Computed values

Within r2SCAN ΔSCF on r2SCAN+rVV10 geometries, a surface O atom (bonded to H and Si, and to Hf of the adsorbate; 0.2 Å below the adsorbate-free surface's top heavy atom) beside intact adsorbed HfI4 on surface of dried amorphous SiO$_2$, with exposed Si atoms under strain and 1.4 free OH per square nanometre (coverage 0.69 per nm²) (remark: its lab check passed, but had no case like this; one small patch, and a learned potential made the glass; the surface is metastable, as it has a lower form; at best metastable, as a reacted form is lower) is found to have a core-level O 1s binding energy (from the vacuum level of the adsorbate-free surface, calibrated to one measured line) of 539.34 eV, a core-level O 1s binding-energy shift (relative to the substrate's own line) of 1.17 eV, an initial-state part of the O 1s shift (relative to the substrate's own line) of 1.39 eV and a final-state (screening) part of the O 1s shift (relative to the substrate's own line) of -0.22 eV.